Task: estimate the r²SCAN result for gallium incorporated on the zinc sublattice (site 1 of 3) in Hf6CuZn5 (C2/m, monoclinic) (1/10 substitution).
Answer: substitution energy -0.64 eV

Task: estimate the HSE06 result for a (100)-oriented Y2Pt2In3 surface (C2/m, monoclinic) (9.5 Å thick film).
Answer: calculated band gap 0.00 eV

Task: estimate the MGGAC result for a (100)-oriented CsCo2P2 surface (I4/mmm, tetragonal) (5.5 Å thick film) (remark: doubtful).
Answer: near-Fermi-level density of states (DOS, window half-width ≈ 0.2 eV) 0.871 states/eV per atom

Task: estimate the PBEsol result for Sc2SbS (R3m, rhombohedral).
Answer: near-Fermi-level density of states (DOS, window half-width ≈ 0.4 eV) 0.672 states/eV per atom

Task: estimate the r²SCAN result for a neutral O interstitial in WMo14Al (P4/mmm) (32-atom cell).
Answer: near-Fermi-level density of states (DOS, window half-width ≈ 0.4 eV) 0.535 states/eV per atom

Q: What does HSE06 give for a (100)-oriented ZrIn2Al surface (I4/mmm, tetragonal) (8.2 Å thick film) (remark: doubtful)?
A: The near-Fermi-level density of states (DOS, window half-width ≈ 0.2 eV) is 0.592 states/eV per atom.

Task: estimate the rMS-RPBEl result for zinc incorporated on the indium sublattice (next to 2 Ir) in SrIrIn4 (Pmma, orthorhombic) (1/16 substitution).
Answer: near-Fermi-level density of states (DOS, window half-width ≈ 0.4 eV) 0.355 states/eV per atom

Q: What does SevenNet-0 (machine-learned potential) give for YAgS2 (P-42_1m, tetragonal)?
A: The G_Hill is 25.18 GPa, the modulus of elasticity (Hill average) is 66.45 GPa, the elastic stiffness coefficient c11 is 89.98 GPa, the elastic stiffness coefficient c12 is 50.87 GPa, the elastic stiffness coefficient c13 is 46.09 GPa and the elastic stiffness coefficient c33 is 87.53 GPa.

Task: estimate the SOGGA result for Pd substituting for Ir in TiFeIrIn (F-43m) (1 in 8).
Answer: near-Fermi-level density of states (DOS, window half-width ≈ 0.4 eV) 0.465 states/eV per atom, spin polarization near the Fermi level 4.10 %, net spin magnetisation per cell 0.672 μ_B and highest spin moment of any atom 0.627 μ_B

Q: What does r2SCAN+SOC give for the (001) surface of V6W5Mo (Immm) (19.3 Å film)?
A: The near-Fermi-level density of states (DOS, window half-width ≈ 0.2 eV) is 0.854 states/eV per atom.

Q: What does r2SCAN+D3(BJ) give for a (110)-oriented SrCaMgP2 surface (Cmc2_1, orthorhombic) (8.2 Å thick film)?
A: The surface energy σ is 1.31 J m⁻².

Q: What does HISS give for AuIn8 (I4/mmm)?
A: The calculated band gap is 0.00 eV.